VPt₅ in Cmmm, No. 65 was studied in r2SCAN meta-GGA, where its shear modulus equals 96.7 GPa, its Young's modulus equals 258 GPa, its Poisson ratio equals 0.33, its density equals 19 g/cm³, its hydrostatic bulk modulus equals 256 GPa and its universal anisotropy index equals 0.30. Within r2SCAN+U, Ni₂MnTi₃(PO₄)₆ in R3, No. 146 is found to have a shear modulus of 58.6 GPa, a Young's modulus of 153 GPa, a Poisson ratio of 0.31, a density of 3.38 g/cm³, a hydrostatic bulk modulus of 132 GPa and a universal anisotropy index of 0.08. Within r2SCAN meta-GGA, CaEu₂Cu₂O₆ in C2/c, No. 15 is found to have a shear modulus of 53.8 GPa, a Young's modulus of 140 GPa, a Poisson ratio of 0.30, a density of 6.81 g/cm³, a hydrostatic bulk modulus of 113 GPa and a universal anisotropy index of 0.73. Pb2AuI7 in P-1 was studied in r2SCAN+rVV10, where its shear modulus equals 9.2 GPa, its Young's modulus equals 23.4 GPa, its Poisson ratio equals 0.28, its density equals 6.48 g/cm³, its hydrostatic bulk modulus equals 16.0 GPa and its universal anisotropy index equals 1.2. LaScSi3 in Cmcm was studied in r2SCAN meta-GGA, where its shear modulus equals 55.0 GPa, its Young's modulus equals 138 GPa, its Poisson ratio equals 0.26, its density equals 4.40 g/cm³, its hydrostatic bulk modulus equals 93.6 GPa and its universal anisotropy index equals 0.44. Y₃Ga₅ZrO₁₄ in P321, No. 150 was studied in r2SCAN meta-GGA, where its shear modulus equals 33.9 GPa, its Young's modulus equals 94.4 GPa, its Poisson ratio equals 0.39, its density equals 5.45 g/cm³, its hydrostatic bulk modulus equals 142 GPa and its universal anisotropy index equals 1.6. BaAu4Ge2 in C2/m was studied in r2SCAN meta-GGA, where its shear modulus equals 20.4 GPa, its Young's modulus equals 55.9 GPa, its Poisson ratio equals 0.37, its density equals 11.2 g/cm³, its hydrostatic bulk modulus equals 71.2 GPa and its universal anisotropy index equals 3.4. Zr₄PtAg in P4/mmm, No. 123 was studied in r2SCAN meta-GGA, where its shear modulus equals 50.5 GPa, its Young's modulus equals 134 GPa, its Poisson ratio equals 0.32, its density equals 8.93 g/cm³, its hydrostatic bulk modulus equals 124 GPa and its universal anisotropy index equals 0.80. Within r2SCAN meta-GGA, La₃Ir₂ in R3̄, No. 148 is found to have a shear modulus of 14.4 GPa, a Young's modulus of 40.3 GPa, a Poisson ratio of 0.40, a density of 9.97 g/cm³, a hydrostatic bulk modulus of 68.1 GPa and a universal anisotropy index of 0.51. MgAg₂ZnAl in P3m1, No. 156 was studied in r2SCAN meta-GGA, where its shear modulus equals 33.3 GPa, its Young's modulus equals 87.8 GPa, its Poisson ratio equals 0.32, its density equals 6.06 g/cm³, its hydrostatic bulk modulus equals 78.7 GPa and its universal anisotropy index equals 1.1. Within r2SCAN meta-GGA, Ba₃WO₆ in P1̄, No. 2 is found to have a shear modulus of 27.1 GPa, a Young's modulus of 73.4 GPa, a Poisson ratio of 0.35, a density of 6.61 g/cm³, a hydrostatic bulk modulus of 81.6 GPa and a universal anisotropy index of 2.3. Dy₃NiAlS₇ in P6₃, No. 173 was studied in r2SCAN meta-GGA, where its shear modulus equals 39.1 GPa, its Young's modulus equals 98.8 GPa, its Poisson ratio equals 0.26, its density equals 5.47 g/cm³, its hydrostatic bulk modulus equals 69.7 GPa and its universal anisotropy index equals 0.05. Within r2SCAN meta-GGA, Pd6Au5Bi in Immm is found to have a shear modulus of 37.2 GPa, a Young's modulus of 103 GPa, a Poisson ratio of 0.39, a density of 15.1 g/cm³, a hydrostatic bulk modulus of 154 GPa and a universal anisotropy index of 2.0. Within r2SCAN meta-GGA, Ag2Zn3Al3 in R32 is found to have a shear modulus of 52.7 GPa, a Young's modulus of 133 GPa, a Poisson ratio of 0.27, a density of 6.47 g/cm³, a hydrostatic bulk modulus of 94.6 GPa and a universal anisotropy index of 0.20. Within r2SCAN meta-GGA, MnGa in R-3m is found to have a shear modulus of 55.1 GPa, a Young's modulus of 135 GPa, a Poisson ratio of 0.23, a density of 7.10 g/cm³, a hydrostatic bulk modulus of 82.5 GPa and a universal anisotropy index of 0.04. MgIn₂Te₄ in I4̄2m, No. 121 was studied in r2SCAN+rVV10, where its shear modulus equals 14.5 GPa, its Young's modulus equals 37.3 GPa, its Poisson ratio equals 0.29, its density equals 5.17 g/cm³, its hydrostatic bulk modulus equals 28.7 GPa and its universal anisotropy index equals 1.2. Experimentally, it has a density of 5.39 g/cm³ (β-Cu2HgI4 type). Ba₂LaGeS₅ in Cmc2₁, No. 36 was studied in r2SCAN+rVV10, where its shear modulus equals 22.3 GPa, its Young's modulus equals 57.1 GPa, its Poisson ratio equals 0.28, its density equals 4.33 g/cm³, its hydrostatic bulk modulus equals 40.4 GPa and its universal anisotropy index equals 0.96. L21 ScAu₂Al was studied in r2SCAN meta-GGA, where its shear modulus equals 22.4 GPa, its Young's modulus equals 63.5 GPa, its Poisson ratio equals 0.42, its density equals 11 g/cm³, its hydrostatic bulk modulus equals 129 GPa and its universal anisotropy index equals 0.51. Within r2SCAN+U, LaMoO₄ in C2/c, No. 15 is found to have a shear modulus of 54.8 GPa, a Young's modulus of 144 GPa, a Poisson ratio of 0.32, a density of 6.01 g/cm³, a hydrostatic bulk modulus of 129 GPa and a universal anisotropy index of 0.25. Within r2SCAN meta-GGA, MnRh₆Ga₅ in Cmmm, No. 65 is found to have a shear modulus of 91.2 GPa, a Young's modulus of 239 GPa, a Poisson ratio of 0.31, a density of 10.4 g/cm³, a hydrostatic bulk modulus of 208 GPa and a universal anisotropy index of 0.06. Ti2Ni2Cu2InGa in P-4m2 was studied in r2SCAN meta-GGA, where its shear modulus equals 58.1 GPa, its Young's modulus equals 155 GPa, its Poisson ratio equals 0.34, its density equals 8.02 g/cm³, its hydrostatic bulk modulus equals 158 GPa and its universal anisotropy index equals 2.3. Within r2SCAN+U, BaHo₂NiO₅ in Immm, No. 71 is found to have a shear modulus of 79.3 GPa, a Young's modulus of 202 GPa, a Poisson ratio of 0.28, a density of 8.28 g/cm³, a hydrostatic bulk modulus of 150 GPa and a universal anisotropy index of 0.61. Within r2SCAN meta-GGA, Ni₂₁InB₂₀ in Pm3̄m, No. 221 is found to have a shear modulus of 103 GPa, a Young's modulus of 268 GPa, a Poisson ratio of 0.30, a density of 7.21 g/cm³, a hydrostatic bulk modulus of 229 GPa and a universal anisotropy index of 0.10. LaSc₂In₂ in P4/mbm, No. 127 was studied in r2SCAN meta-GGA, where its shear modulus equals 38.4 GPa, its Young's modulus equals 95.4 GPa, its Poisson ratio equals 0.24, its density equals 6.00 g/cm³, its hydrostatic bulk modulus equals 61.9 GPa and its universal anisotropy index equals 0.17. CaLa₂RuC₄ in C2/m, No. 12 was studied in r2SCAN meta-GGA, where its shear modulus equals 36.5 GPa, its Young's modulus equals 96.3 GPa, its Poisson ratio equals 0.32, its density equals 5.72 g/cm³, its hydrostatic bulk modulus equals 87.1 GPa and its universal anisotropy index equals 4.0. SrPdCu in P6̄m2, No. 187 was studied in r2SCAN meta-GGA, where its shear modulus equals 25.4 GPa, its Young's modulus equals 66.9 GPa, its Poisson ratio equals 0.32, its density equals 6.30 g/cm³, its hydrostatic bulk modulus equals 57.6 GPa and its universal anisotropy index equals 0.24. CuCrSnTe₄ in Imma, No. 74 was studied in r2SCAN+rVV10, where its shear modulus equals 23.2 GPa, its Young's modulus equals 61.5 GPa, its Poisson ratio equals 0.32, its density equals 6.46 g/cm³, its hydrostatic bulk modulus equals 58.5 GPa and its universal anisotropy index equals 0.11. TmRhGe in Pnma, No. 62 was studied in r2SCAN meta-GGA, where its shear modulus equals 63.2 GPa, its Young's modulus equals 164 GPa, its Poisson ratio equals 0.30, its density equals 10.6 g/cm³, its hydrostatic bulk modulus equals 136 GPa and its universal anisotropy index equals 0.29. Within r2SCAN+rVV10, C₁₄H₁₄N₄O₆ in P1̄, No. 2 is found to have a shear modulus of 6.1 GPa, a Young's modulus of 16.1 GPa, a Poisson ratio of 0.31, a density of 1.63 g/cm³, a hydrostatic bulk modulus of 13.3 GPa and a universal anisotropy index of 5.1. Within r2SCAN+rVV10, Sr₂ZnBi₂ in Cmc2₁, No. 36 is found to have a shear modulus of 19.0 GPa, a Young's modulus of 48.0 GPa, a Poisson ratio of 0.26, a density of 6.57 g/cm³, a hydrostatic bulk modulus of 30.8 GPa and a universal anisotropy index of 1.4. YHf2Rh3 in P4/mmm was studied in r2SCAN meta-GGA, where its shear modulus equals 38.9 GPa, its Young's modulus equals 107 GPa, its Poisson ratio equals 0.38, its density equals 11.4 g/cm³, its hydrostatic bulk modulus equals 149 GPa and its universal anisotropy index equals 0.36. Y3Ru2Ga4 in C2/m was studied in r2SCAN meta-GGA, where its shear modulus equals 40.3 GPa, its Young's modulus equals 106 GPa, its Poisson ratio equals 0.31, its density equals 6.89 g/cm³, its hydrostatic bulk modulus equals 92.2 GPa and its universal anisotropy index equals 1.4.